Calculated properties

- MgCd2S3 [P-3m1]: N12-SX theoretical bandgap energy 1.85 eV
- SrBa₂H₃O₃Br₃ [R3, no. 146], -1% strain applied along the [11-20] axis: SevenNet-l3i5 (machine-learned potential) volume per atom 22.1 Å^3/atom
- Li₂SrGeS₂Se₂ [C2, no. 5], (001)-plane biaxial strain: +1%: rev-vdW-DF2 theoretical bandgap energy 1.61 eV
- ordered MgSe₀.₅Te₀.₅ [I-42d, no. 122]: r2SCAN meta-GGA frequency of the highest optical mode at Γ in the computed cell 304.5 cm^-1
- In₃Al₂NAs₄ [Cm, no. 8]: MACE-MPA-0 (machine-learned potential) bulk modulus 68 GPa
- SnSiSe₃ [R-3, no. 148]: MACE-MPA-0 (machine-learned potential) ΔHf -0.24 eV per atom
- NiV₂ [Fmmm, no. 69], (010)-plane biaxial strain: -1%: r²SCAN-L DOS within ~0.2 eV of EF 1.041 states/eV per atom, mean magnitude of the group velocity on the Fermi surface 3.198 10⁵ m/s, strain energy per atom 2.250 meV atom⁻¹, mean biaxial stress (tension positive) -2.987 GPa
- Cu₂MgGeSe₄ [I-42m, no. 121], +1.5% strain applied along the [001] axis: r2SCAN meta-GGA average transverse strain -0.549 %
- VKBr₆ [C2/m, no. 12]: r2SCAN meta-GGA reciprocal of the direction-averaged inverse hole effective mass 0.757 m₀
- wurtzite-kesterite AZTS: HISS+SOC volume per atom 23.0 Å^3/atom
- Pd₃V [P4/mmm, no. 123]: r2SCAN meta-GGA lattice parameter a 2.721 Å, lattice parameter c 7.772 Å, D_calc 10.68 g cm⁻³, ⟨dNN⟩ 2.664 Å, mean interatomic distance between palladium and its 12 nearest neighbouring atoms 2.752 Å
- Au₂InAsS₄ [P1, no. 1], pressurized to 2 GPa: HSE06 hybrid DFT theoretical bandgap energy 1.23 eV
- BaPtSe [P63/mmc]: PET-OMAD-S (machine-learned potential) elastic stiffness coefficient c44 28.81 GPa, isotropic Poisson ratio (VRH) 0.312, longitudinal sound speed in the polycrystalline material 3.450 km s⁻¹, transverse elastic wave velocity in the polycrystal 1.804 km s⁻¹, Debye temperature from elastic wave velocities 205.8 K
- ScLi₂O₂F [P-3m1, no. 164]: DFT (PBEsol) bulk modulus 98 GPa
- LaHfC [Pmmn]: optB88-vdW volume per atom 21.4 Å^3/atom
- GaBNP [P3m1, no. 156], pressurized to 6 GPa: PBEsol on HSE06 bands with spin–orbit coupling μn (directional avg., T = 300 K) 1095 cm2/V·s, electron mobility (⊥ c, 300 K) 947.9 cm2/V·s, c-axis electron mobility at 300 K 1388 cm2/V·s, orientation-averaged mobility of holes at 300 K 233.5 cm2/V·s, μh (⊥ c, 300 K) 304.8 cm2/V·s, μh (∥ c, 300 K) 90.83 cm2/V·s